Simulation summary

Task: estimate the TASK result for an Al vacancy near the interface of SiO2 on the polar faces of Al0.25Ga0.75N (3.1 Å into the Al0.25Ga0.75N from interface 1, the metal face, (0001), of Al0.25Ga0.75N against SiO2, at a site bonded to 4 N) (remark: one site in one model; a metastable level in HSE06; the defect moves or rebonds away from this site; not converged with the cell's size; the same calculation in HSE06 missed its lab check).
Answer: thermodynamic charge-state transition energy (+3/+2) from the valence band top of Al0.25Ga0.75N 0.81 eV